According to DD-RSH-CAM, Gd_{Al} in AlInP2 [P-4m2] has a closest gadolinium–phosphorus distance, charge state 0 of 2.71 Å and a displacement of Gd from the lattice site in charge state 0 of 0.02 Å.